Calculated properties

According to HSE06 hybrid DFT, K on Ga's site in wurtzite GaN in P63mc (net spin 0 μB at charge +2 and 1 μB at charge +1) (remark: the spin is unsure; may be a broken-symmetry spin state; such barriers missed their lab check, and real ones can be far lower) has a classical activation energy for hole capture at charge +1, from the CC diagram of 0.05 eV and a Marcus hole-capture barrier, q = +1 of 0.04 eV.
At the HSE06 hybrid DFT level, Li on Zn's site next to a vacancy of O in InGaZnO4 in P2/m (with its cations ordered, on the O site with 3 In + 1 Zn neighbours at a mean 2.12 Å, net spin 0 μB at charge +1 and 1 μB at charge 0, in a metastable form at charge +1) (remark: one charge is never the lowest (negative U); from an extrapolated curve; such barriers missed their lab check, and real ones can be far lower) shows a classical barrier for electron capture at charge state +1 (configuration-coordinate diagram) of 0.15 eV, a Marcus-theory energy barrier to electron capture, initial charge +1 of 0.16 eV and a Marcus hole-capture barrier, q = 0 of 1.02 eV.
At the DD-r2SCAN level, a platinum atom occupying a gallium lattice site (PtGa) in monoclinic Ga2O3 (on the Ga site with 6 O neighbours at a mean 2.00 Å, net spin 0 μB at charge +1 and 1 μB at charge 0) (remark: the host also self-traps holes; such barriers missed their lab check, and real ones can be far lower) shows a classical activation energy for hole capture at charge 0, from the CC diagram of 1.05 eV and a Marcus hole-capture barrier, q = 0 of 0.92 eV.
At the HSE06 hybrid DFT level, a lead atom occupying a hafnium lattice site (PbHf) in monoclinic HfO2 (net spin 0 μB at charge 0 and 1 μB at charge -1) (remark: one charge is never the lowest (negative U); the host also self-traps holes; such barriers missed their lab check, and real ones can be far lower) shows a classical activation energy for hole capture at charge -1, from the CC diagram of 1.31 eV and a Marcus hole-capture barrier, q = -1 of 1.02 eV.
At the DD-r2SCAN level, a platinum atom occupying a silicon lattice site (PtSi) in 4H-SiC in #186 (on the hexagonal site of Si, net spin 0 μB at charge +2 and 1 μB at charge +1) (remark: such barriers missed their lab check, and real ones can be far lower) shows a classical activation energy for hole capture at charge +1, from the CC diagram of 0.17 eV and a Marcus hole-capture barrier, q = +1 of 0.14 eV.
At the HSE06 hybrid DFT level, the fluorine interstitial adjacent to a missing germanium atom (F_i–V_Ge) in zinc-blende SiGe (an ordered alloy, net spin 0 μB at charge +1 and 1 μB at charge 0) (remark: the same atoms are lower as another defect; one charge is never the lowest (negative U); such barriers missed their lab check, and real ones can be far lower) shows a classical activation energy for hole capture at charge 0, from the CC diagram of 0.00 eV and a Marcus hole-capture barrier, q = 0 of 0.00 eV.
At the r2SCAN meta-GGA level, the hydrogen interstitial adjacent to a hafnium atom occupying a silicon lattice site (H_i–Hf_Si) in alpha-quartz SiO2 in #154 (net spin 0 μB at charge +1 and 1 μB at charge 0) (remark: one charge is never the lowest (negative U); from an extrapolated curve; such barriers missed their lab check, and real ones can be far lower) shows a classical barrier for electron capture at charge state +1 (configuration-coordinate diagram) of 0.04 eV.
According to DD-r2SCAN, a ruthenium atom occupying an aluminum lattice site (RuAl) in sapphire (Al2O3) (net spin 2 μB at charge +1 and 1 μB at charge 0) (remark: from an extrapolated curve; such barriers missed their lab check, and real ones can be far lower) has a classical activation energy for hole capture at charge 0, from the CC diagram of 1.63 eV.
According to HISS, a palladium atom occupying a zinc lattice site (PdZn) in wurtzite ZnO (net spin 3 μB at charge +1 and 2 μB at charge 0) (remark: from an extrapolated curve; such barriers missed their lab check, and real ones can be far lower) has a classical barrier for electron capture at charge state +1 (configuration-coordinate diagram) of 0.39 eV.
At the HSE06 hybrid DFT level, the hydrogen interstitial adjacent to substitutional zinc (H_i–Zn_Si) in Si-I (net spin 1 μB at charge 0 and 0 μB at charge -1) (remark: from an extrapolated curve; such barriers missed their lab check, and real ones can be far lower) shows a classical barrier for electron capture at charge state 0 (configuration-coordinate diagram) of 0.72 eV, a Marcus-theory energy barrier to electron capture, initial charge 0 of 0.99 eV, a classical activation energy for hole capture at charge -1, from the CC diagram of 0.06 eV and a Marcus hole-capture barrier, q = -1 of 0.03 eV.
At the HSE06 hybrid DFT level, Ta on Si's site in beta-Si3N4 in P63/m (net spin 1 μB at charge 0 and 0 μB at charge -1) (remark: the spin is unsure; a lower electronic state was found; such barriers missed their lab check, and real ones can be far lower) shows a classical barrier for electron capture at charge state 0 (configuration-coordinate diagram) of 0.11 eV, a Marcus-theory energy barrier to electron capture, initial charge 0 of 0.03 eV and a Marcus hole-capture barrier, q = -1 of 2.34 eV.
According to HISS, a silver atom occupying a titanium lattice site (AgTi) in rutile TiO2 (net spin 0 μB at charge -1 and 1 μB at charge -2, in a metastable form at charge -2) (remark: the spin is unsure; a lower electronic state was found; depends on the cell's size; the host also self-traps holes; such barriers missed their lab check, and real ones can be far lower) has a classical activation energy for hole capture at charge -2, from the CC diagram of 0.05 eV and a Marcus hole-capture barrier, q = -2 of 0.01 eV.
At the HSE06 hybrid DFT level, a missing aluminum atom adjacent to a beryllium atom occupying an aluminum lattice site (VAl–BeAl) in wurtzite AlN (net spin 0 μB at charge 0 and 1 μB at charge -1) (remark: the spin is unsure; may be a broken-symmetry spin state; such barriers missed their lab check, and real ones can be far lower) shows a classical activation energy for hole capture at charge -1, from the CC diagram of 0.25 eV and a Marcus hole-capture barrier, q = -1 of 0.34 eV.
According to HSE06 hybrid DFT, a tungsten atom occupying a hafnium lattice site (WHf) in Hf1 O4 Zr1 in #7 (net spin 1 μB at charge -5 and 0 μB at charge -6) (remark: one charge is never the lowest (negative U); the same atoms are lower as another defect; a lower electronic state was found; an unsure charge correction; such barriers missed their lab check, and real ones can be far lower) has a classical barrier for electron capture at charge state -5 (configuration-coordinate diagram) of 0.33 eV and a Marcus-theory energy barrier to electron capture, initial charge -5 of 0.20 eV.